First-principles data

## La2Te4O11 (No. 15), temp. 600 K
DFT-r2SCAN results
ω at 50% κ_ph accumulation: 37 cm⁻¹
ω at 90% κ_ph accumulation: 247 cm⁻¹

## ScIn(BO3)2 (No. 148), conduction electrons
r²SCAN + SOC results
Seebeck coefficient at 900 K and a carrier concentration of 1e+18 cm⁻³: -771 μV K⁻¹
Seebeck coefficient at 900 K and a carrier concentration of 1e+19 cm⁻³: -573 μV K⁻¹
Seebeck coefficient at 900 K and a carrier concentration of 1e+20 cm⁻³: -380 μV K⁻¹
Seebeck coefficient at 900 K and a carrier concentration of 1e+21 cm⁻³: -209 μV K⁻¹